Simulation summary

[DFT (r2SCAN)] HfZrO4 in P-1, Zn on Hf's site, an ordered alloy: net atomic charge of Zn from Bader analysis, defect charge state 0 = 1.39 e, net atomic charge of Zn from Bader analysis, defect charge state -2 = 1.41 e
[ωB97M-V/SMD//B3LYP-D4] second transition state for cleavage of the Zr–O bond in the ZrO2 cluster model Zr(OH)3-OZr(OH)3 by H2PO4⁻ in water, 3 further explicit waters, etchant at 1 mol/L, a path on which the metal first binds the new group; at this point: H transfer: Zr-O Wiberg bond order (bond to the leaving group) = 0.25, IAO atomic charge on the departing O atom = -0.74 e
[DFT (r2SCAN)] amorphous In-Ga-O with In:Ga = 3:1, O atom (bonded to 2 In and 1 Ga; 3.26 Å from the defect) at an O vacancy (charge +2; the missing O was bonded to 2 In and 1 Ga; nearest metals Ga at 2.1 Å, In at 2.5 Å, In at 2.7 Å, In at 3.1 Å and In at 3.2 Å) (remark: such values missed their lab check; a learned potential made the glass): ¹⁷O quadrupolar coupling constant C_Q = 4.95 MHz, asymmetry parameter of the nuclear quadrupole interaction = 0.69
[PBE0-D3(BJ) on r²SCAN+rVV10 geometries] amorphous TiSi2O6, one triplet O2 molecule, at one cell's bottleneck, in a ring of 2 Ti, 4 Si and 6 O atoms, centred 1.97 Å from the nearest atom of the undisturbed glass, closest contact O to O 2.52 Å (remark: not checked against measurements; a learned potential made the glass; the search can miss sites where the gas takes an electron or reacts): overall permeation barrier along the optimal minimum-energy path (MEP) through the glass, referenced to the isolated gas species = 0.91 eV, overall diffusion barrier along the optimal minimum-energy path (MEP) through the glass, referenced to the lowest-energy site = 1.14 eV
[HSE06-D3(BJ)//r²SCAN+rVV10] hydroxylated wurtzite ZnO(10-10), with 3.0 terminal OH, 3.0 bridging OH and 3.0 H2O per nm², reaction O-H* + SiH2(NEt2)2 → O-SiH2(NEt2)* + HNEt2 (first ligand exchange), 1.34 nm² cell (remark: r2SCAN+rVV10 missed its lab check on barriers; a higher saddle may lie on the way; a lower path may exist; crowded by its periodic images; the by-product is still bonded): reverse activation energy from the adsorbed products = 0.13 eV
[hybrid DFT (HSE06)] α-quartz GeO2 in P3121, vacancy of O, net spin 1 μB at charge +1 and 0 μB at charge 0, in a metastable form at charge +1 (remark: one charge is never the lowest (negative U); such barriers missed their lab check, and real ones can be far lower): Marcus barrier for electron capture in charge state +1 = 1.37 eV, classical thermal barrier for hole capture from the 1D configuration-coordinate model, starting charge state 0 = 0.00 eV, nonradiative hole capture barrier in the Marcus approximation, charge state 0 before capture = 0.01 eV
[RPBE//r²SCAN+rVV10] hydroxylated α-Al2O3(0001), with 15.3 bridging OH per nm², reaction O-H* + Al(acac)3 → O-Al(acac)2* + Hacac (first ligand exchange), 1.37 nm² cell (remark: not checked against measurements): reaction energy ΔE at the best site sampled, with reactants and products at infinite separation = 1.11 eV
[r²SCAN+rVV10] P21/c Hf0.75Zr0.25O2 with 3.12% of the cations replaced by Si, zero stress, one Hf23Zr8SiO64 special quasirandom structure (SQS): average AIM (Bader) charge of Si = 3.28 e, average AIM (Bader) charge of Hf = 2.72 e, average AIM (Bader) charge of Zr = 2.68 e, average AIM (Bader) charge of O = -1.36 e
[DFT-PBEsol] dicobalt silicide in #62, randomly distributed substitutional Co on Si sites, 6.2 per 100 lattice sites, i.e. 19% of the Si sublattice, ferromagnetic initialization: shortest Si–Si distance = 2.97 Å, minimum Si–Co nearest-neighbor distance = 2.25 Å, shortest Co–Co distance = 2.29 Å
[DFT (r2SCAN)] amorphous In-Ga-Zn oxide (In:Ga:Zn = 2:3:1), O atom (bonded to 1 In, 1 Ga and 2 Zn; 2.94 Å from the defect) at an O vacancy holding one H (charge -1; as H on metal; the missing O was bonded to 1 In, 2 Ga and 1 Zn; nearest metals In at 1.6 Å, Ga at 2.0 Å, Ga at 2.1 Å, Zn at 2.7 Å and Ga at 3.5 Å) (remark: such values missed their lab check; a learned potential made the glass; it may ionize in a larger cell; metals trap two of the electrons, and in HSE06 such forms are almost never as stable as charge +1): ¹⁷O quadrupolar coupling constant C_Q = -1.00 MHz, asymmetry parameter of the nuclear quadrupole interaction = 0.78
[HISS] O-site C with added H close to the a-Al2O3/a-In3GaZn2O8 interface, z = 0.3 Å into amorphous Al2O3, with z = 0 at interface 1 (remark: one site in one model; not checked against measurements): H binding energy at fixed charge state q = -1 (free-atom reference, positive = bound) = 4.01 eV
[DFT (r2SCAN)] amorphous In-Zn-O with In:Zn = 1:3, Zn atom (bonded to 4 O at 1.87 to 2.07 Å), pristine structure from quench run 7 (remark: such values missed their lab check; a learned potential made the glass): electric quadrupole interaction constant C_Q(⁶⁷Zn) = -21.9 MHz, asymmetry parameter of the nuclear quadrupole interaction = 0.69